Calculated properties

Compound & Case & Theory & Co 4s character of the added electron's orbital after structural rearrangement of the anion [%] & O 2p character of the added electron's orbital after structural rearrangement of the anion [%] & Excess-electron MO character beyond the occupied free-atom AO shells in the rearranged anion [%] & Root-mean-square (RMS) radius of the attached electron's orbital in the structurally rearranged anion [Å] \\
\hline
gaseous Co(OAc) & name: (acetato)cobalt & ωB97M-V//ωB97X-D3(BJ) & 76 & 6 & 14 & 2.0 \\